Simulation summary

We ran PBE on a neutral Ca-on-Ag antisite in CaAg2P2 in I4/mmm (25-atom cell) and found that its mean outward shift of the defect site's first shell of neighbours is 0.088 Å and its largest shift of a host atom is 0.131 Å.

When the point defect V_N× (site 3 of 6) in AlGa3In2N6 in P3m1, #156 (48 atoms per supercell) is calculated with PBEsol, the mean outward shift of the defect site's first shell of neighbours is -0.050 Å and the largest shift of a host atom is 0.290 Å.

We ran PBE+D3(BJ) on the point defect S_Se× (site 1 of 4) in SSeW in Cm, #8 (24 atoms per supercell) and found that its mean outward shift of the defect site's first shell of neighbours is -0.024 Å and its largest shift of a host atom is 0.024 Å.

When a neutral Sb vacancy in SrHfSb2 in R-3m (28-atom cell) is calculated with r2SCAN, the mean outward shift of the defect site's first shell of neighbours is 0.123 Å and the largest shift of a host atom is 0.242 Å.

We ran PBEsol on the point defect V_Co× in 2H-AgCoO2 in P63/mmc, #194 (32 atoms per supercell) and found that its mean outward shift of the defect site's first shell of neighbours is 0.126 Å and its largest shift of a host atom is 0.137 Å.

When the point defect Sc_Fe× in Fe4HfSc in F-43m, #216 (24 atoms per supercell) is calculated with PBEsol, the mean outward shift of the defect site's first shell of neighbours is 0.069 Å and the largest shift of a host atom is 0.088 Å.

When the point defect V_Ga× in Ga2InP3 in I-4m2, #119 (30 atoms per supercell) is calculated with r2SCAN, the mean outward shift of the defect site's first shell of neighbours is -0.121 Å and the largest shift of a host atom is 0.192 Å.

When the point defect V_Mg× (4-fold site) in Mg3P2 in P-3m1, #164 (30 atoms per supercell) is calculated with PBEsol, the mean outward shift of the defect site's first shell of neighbours is 0.092 Å and the largest shift of a host atom is 0.342 Å.

We ran PBEsol on the point defect V_Fe× (site 2 of 2) in Fe6PdPt in P4/mmm, #123 (32 atoms per supercell) and found that its mean outward shift of the defect site's first shell of neighbours is -0.041 Å and its largest shift of a host atom is 0.103 Å.

We ran PBEsol on the point defect V_Mn× in MnO in R-3m, #166 (28 atoms per supercell) and found that its mean outward shift of the defect site's first shell of neighbours is 0.248 Å and its largest shift of a host atom is 0.267 Å.

We ran PBE on the point defect V_Ta× in HgO3Ta in Pm-3m, #221 (40 atoms per supercell) and found that its mean outward shift of the defect site's first shell of neighbours is 0.053 Å and its largest shift of a host atom is 0.497 Å.

When the point defect V_As× (site 3 of 5) in As5GaIn5P in P3m1, #156 (36 atoms per supercell) is calculated with r2SCAN, the mean outward shift of the defect site's first shell of neighbours is -0.278 Å and the largest shift of a host atom is 0.380 Å.

When the point defect V_N× (next to 3 Ga and 1 In) in Al2Ga2InN5 in Cm, #8 (30 atoms per supercell) is calculated with r2SCAN, the mean outward shift of the defect site's first shell of neighbours is -0.069 Å and the largest shift of a host atom is 0.240 Å.

When the point defect V_Hg× in Hg3Li in P63/mmc, #194 (24 atoms per supercell) is calculated with PBE, the mean outward shift of the defect site's first shell of neighbours is -0.094 Å and the largest shift of a host atom is 0.343 Å.

When the point defect Cd_Zn× in Cd2MgS4Zn in Pm, #6 (32 atoms per supercell) is calculated with r2SCAN, the mean outward shift of the defect site's first shell of neighbours is 0.168 Å and the largest shift of a host atom is 0.179 Å.

We ran rVV10 on a neutral Te vacancy (6-fold site) in GeSb2Se2Te2 in R3m (28-atom cell) and found that its mean outward shift of the defect site's first shell of neighbours is -0.153 Å and its largest shift of a host atom is 0.514 Å.